Simulation summary

- layered hexagonal Al0.67Sc0.33N alloyed with Gd (16.7% of the cation sublattice), flat layers imposed, σ = 0, single SQS configuration, Al24Sc16Gd8N48: r2SCAN+rVV10 average QTAIM atomic charge of Al 2.49 e, average QTAIM atomic charge of Sc 1.88 e, average QTAIM atomic charge of Gd 1.85 e, average QTAIM atomic charge of N -2.18 e
- layered hexagonal AlN co-doped with 25 cat% Ca and 25 cat% Si, held flat, σ = 0, single SQS configuration, Al24Ca12Si12N48: r2SCAN+rVV10 average QTAIM atomic charge of Al 2.50 e, average QTAIM atomic charge of Ca 1.43 e, average QTAIM atomic charge of Si 3.08 e, average QTAIM atomic charge of N -2.37 e
- w-Al0.67Sc0.33N:Ga with Ga at 16.7% of cation sites, (0001) film, in-plane biaxial strain +2%, a single quasi-random Al24Sc16Ga8N48 configuration: r2SCAN+rVV10 average QTAIM atomic charge of Al 2.49 e, average QTAIM atomic charge of Sc 1.90 e, average QTAIM atomic charge of Ga 1.63 e, average QTAIM atomic charge of N -2.15 e
- (Zn, Sn)-codoped w-AlN with Zn on 4.17% and Sn on 4.17% of cation sites, σ = 0, single SQS configuration, Al44Zn2Sn2N48: r2SCAN+rVV10 average QTAIM atomic charge of Al 2.50 e, average QTAIM atomic charge of Zn 1.09 e, average QTAIM atomic charge of Sn 2.05 e, average QTAIM atomic charge of N -2.42 e
- zinc blende Al0.83Sc0.17N with La on 12.5% of the cation sites, stress-free, one quasi-random Al34Sc8La6N48 cell: r2SCAN+rVV10 average QTAIM atomic charge of Al 2.48 e, average QTAIM atomic charge of Sc 1.86 e, average QTAIM atomic charge of La 1.78 e, average QTAIM atomic charge of N -2.29 e
- tetragonal (P42/nmc) HfO2 with Al on 12.5% of the cation sites and compensating vacancies on 3.12% of the O sites, clamped to the polar phase's (111) plane at +2% biaxial strain, in its own lowest orientation, one quasi-random Hf28Al4O62 cell: r2SCAN+rVV10 (remark: the tetragonal cell is distorted, and is tetragonal only on average) average QTAIM atomic charge of Al 2.58 e, average QTAIM atomic charge of Hf 2.73 e, average QTAIM atomic charge of O -1.40 e
- monoclinic (P21/c) Hf0.5Zr0.5O2 with Al on 6.25% of the cation sites, Ga on 6.25% of the cation sites and compensating vacancies on 3.12% of the O sites, stress-free, one quasi-random Hf14Zr14Al2Ga2O62 cell: r2SCAN+rVV10 average QTAIM atomic charge of Al 2.59 e, average QTAIM atomic charge of Hf 2.72 e, average QTAIM atomic charge of Zr 2.67 e, average QTAIM atomic charge of Ga 2.00 e, average QTAIM atomic charge of O -1.36 e
- ZB AlN containing 4.17% zinc and 4.17% zirconium (cation basis), σ = 0, single SQS configuration, Al44Zn2Zr2N48: r2SCAN+rVV10 average QTAIM atomic charge of Al 2.49 e, average QTAIM atomic charge of Zr 2.27 e, average QTAIM atomic charge of Zn 1.07 e, average QTAIM atomic charge of N -2.42 e
- w-Al0.67Sc0.33N:La with La at 16.7% of cation sites, (0001) film, in-plane biaxial strain -3%, a single quasi-random Al24Sc16La8N48 configuration: r2SCAN+rVV10 average QTAIM atomic charge of Al 2.48 e, average QTAIM atomic charge of Sc 1.86 e, average QTAIM atomic charge of La 1.79 e, average QTAIM atomic charge of N -2.16 e
- wurtzite Al0.75Sc0.25N doped with O (6.25% of anion sites), charge-compensated by cation vacancies (2.08% of cation sites), (0001) film, in-plane biaxial strain -1%, a single quasi-random Al35Sc12N45O3 configuration: r2SCAN+rVV10 average QTAIM atomic charge of Al 2.50 e, average QTAIM atomic charge of Sc 1.90 e, average QTAIM atomic charge of N -2.34 e, average QTAIM atomic charge of O -1.59 e
- layered hexagonal AlN alloyed with Sc (50% of the cation sublattice), flat layers imposed, pinned to the wurtzite polymorph's (0001) surface mesh, biaxial in-plane strain of +2%, cation disorder from a single Al24Sc24N48 SQS: r2SCAN+rVV10 average QTAIM atomic charge of Al 2.51 e, average QTAIM atomic charge of Sc 1.87 e, average QTAIM atomic charge of N -2.19 e
- zb-Al0.83Sc0.17N:Gd with Gd on 2.08% of cation sites, σ = 0, single SQS configuration, Al39Sc8GdN48: r2SCAN+rVV10 average QTAIM atomic charge of Al 2.49 e, average QTAIM atomic charge of Sc 1.86 e, average QTAIM atomic charge of Gd 1.82 e, average QTAIM atomic charge of N -2.37 e
- w-Al0.75Sc0.25N:La with La at 2.08% of cation sites, σ = 0, single SQS configuration, Al35Sc12LaN48: r2SCAN+rVV10 average QTAIM atomic charge of Al 2.49 e, average QTAIM atomic charge of Sc 1.88 e, average QTAIM atomic charge of La 1.78 e, average QTAIM atomic charge of N -2.33 e